First-principles data

DFT-HSE06 predicts that Mg5NbO6 (C2/m, monoclinic) (remark: doubtful: a missing or small moment may come from starting with too little spin, or none) has a formation energy of -2.32 eV/atom.

r2SCAN+rVV10 gives SrGe2Br6 (C2/m, monoclinic) a formation energy of -1.35 eV/atom.

DFT (LDA) predicts that CdPbF6 (R-3, rhombohedral) has a formation energy of -2.29 eV/atom.

PET-OMat-S (machine-learned potential) predicts that Sc6Co3InGa2 (Cmmm, orthorhombic) has a formation energy of -0.47 eV/atom.

OFR2 gives MgTaRh2 (P4/mmm) a formation energy of -0.53 eV/atom.

DFT (LDA) predicts that CuAuMnGeSe4 (I-4, tetragonal) (remark: doubtful: it includes the strain energy of another functional's geometry) has a formation energy of -0.07 eV/atom.

DFT-PBEsol predicts that w-aluminum nitride has a formation energy of -1.47 eV/atom. Measurements on it find a formation enthalpy of -318 kJ/mol (298.15 K).

DFT (LDA) predicts that MoNi3 (Pmmm) (remark: doubtful: it includes the strain energy of another functional's geometry) has a formation energy of -0.03 eV/atom.

MACE-MPA-0 (machine-learned potential) gives In2Al5Sb4As3 (R3m) a formation energy of -0.23 eV/atom.

DFT-PBEsol predicts that Mo2AlRh (Pmm2, orthorhombic) has a formation energy of -0.17 eV/atom.

DFT-r2SCAN gives ZrTiZnN (P2/m, monoclinic) a formation energy of -1.05 eV/atom.

DFT-PBEsol predicts that RaPbWO6 (P312) has a formation energy of -1.97 eV/atom.

rVV10 predicts that C4Te6 (P21/c, monoclinic) has a formation energy of 0.81 eV/atom.

DFT-PBEsol predicts that Ag5F4Br (I4/m, tetragonal) has a formation energy of -0.77 eV/atom.

DFT-PBEsol predicts that MgYNi2P2 (P-3m1, trigonal) has a formation energy of -0.96 eV/atom.

DFT-HSE06 predicts that In2AlGaS4 (C2) (remark: doubtful: it includes the strain energy of another functional's geometry) has a formation energy of -0.71 eV/atom.

PET-OMat-S (machine-learned potential) predicts that MgCaGe2P4 (I-4) has a formation energy of -0.38 eV/atom.

DFT-r2SCAN predicts that Ba2TaMnO6 (Fm-3m) (remark: not the ground state) has a formation energy of -3.01 eV/atom.

r2SCAN+rVV10 gives MgZnSeS (P1, triclinic) a formation energy of -1.17 eV/atom.

DFT-r2SCAN predicts that MgCdHg2Te4 (Pm, monoclinic) has a formation energy of -0.49 eV/atom.

DFT-r2SCAN gives Hf4AgGa (I422, tetragonal) a formation energy of -0.16 eV/atom.

RPA@r2SCAN gives MgRuPdIn (F-43m) a formation energy of -0.37 eV/atom.

DFT-r2SCAN gives Ta4CN (C2/m, monoclinic) a formation energy of -0.84 eV/atom.

PET-OMat-S (machine-learned potential) predicts that ScAgSe2 (P2/m) has a formation energy of -1.08 eV/atom.